{"compound": "gas-phase dissociative electron attachment e⁻ + BCl2(NHMe) → BCl(NHMe)⁻ + Cl", "method": "ωB97M-V//ωB97X-D3(BJ)", "remark": "not checked against measurements", "0 K thermochemical threshold energy [eV]": 4.50}